Simulation summary

When MgLaScO4 (I4mm) (on the lattice of MgLaLuO4) is calculated with DFT-PBE, the theoretical E_g^dir is 2.801 eV.
When B2PN (P-4m2, no. 115) (at 2 GPa) is calculated with DFT-PBEsol, the theoretical E_g^dir is 0.262 eV.
We ran DFT (LDA) on pyrochlore yttrium zirconate and found that its theoretical E_g^dir is 2.796 eV.
We ran HSE06@PBE on ordered CaBr1.5Cl0.5 (Pm, no. 6) (-1.2% uniaxial strain along [001]) and found that its theoretical E_g^dir is 5.936 eV.
When K2CuLaCl6 (Fm-3m) (at 2 GPa) is calculated with DFT-PBE, the theoretical E_g^dir is 2.634 eV.
When Sr2ZrTiO6 (Amm2, no. 38) is calculated with DFT (LDA), the theoretical E_g^dir is 3.070 eV.
When ordered Zr0.25Ti0.75O2 (Pmmm, no. 47) is calculated with TPSS, the theoretical E_g^dir is 2.116 eV.
When ordered AlP0.25Sb0.75 (Pmm2, no. 25) (+2% biaxial strain in the (001) plane) is calculated with GW (G0W0@PBE), the theoretical E_g^dir is 1.225 eV.